Simulation summary

Calculations on bromoform (CHBr3) (P63) with LDA yield a calculated electronic band gap of 3.26 eV.
Experiment gives CdSnP2 (I-42d) a band gap of 1.17 eV (chalcopyrite, 298 K, direct). Calculations on chalcopyrite CdSnP2 (I-42d) with HSE yield a calculated electronic band gap of 1.21 eV.